{"compound": "ZnSO4", "space_group": "Pnma", "system": "-3% biaxial strain in the (100) plane, other dimensions held", "method": "LDA", "theoretical direct band gap [eV]": 3.952}
{"compound": "SnSi3C4", "space_group": "P-43m", "system": "+0.8% uniaxial strain along [111]", "method": "HSE06@PBE", "theoretical direct band gap [eV]": 2.515}
{"compound": "orthorhombic ZnSiN2", "system": "at a pressure of 10 GPa", "method": "GGA-PBEsol", "electron band mass [m_e]": 0.36}
{"compound": "SnMgO2", "space_group": "P4mm", "method": "LDA", "E_form [eV/atom]": -1.82}
{"compound": "IrCo4Si10", "space_group": "I4/mmm", "method": "GFN1-xTB (tight binding)", "cell volume per atom [Å³ per atom]": 14.2}
{"compound": "Ta2SnMnO8", "space_group": "C2/m", "system": "+2.4% equibiaxial strain in (100), other strain components zero", "method": "GGA-PBE", "highest spin moment of any atom [Bohr magnetons]": 4.840, "energy relative to the unstrained structure [meV atom⁻¹]": 7.072, "mean biaxial stress (tension positive) [GPa]": 2.989}
{"compound": "ZnCdLi2F6", "space_group": "R3", "system": "(11-20) biaxial strain, ε = -1%", "method": "vdW-DF2", "cell volume per atom [Å³ per atom]": 11.6}
{"compound": "Sc2LaN3", "space_group": "P-3m1", "method": "MACE-MPA-0 (machine-learned potential)", "remark": "without LO-TO splitting", "highest phonon wavenumber at q = 0 (without LO–TO splitting) [cm-1]": 581}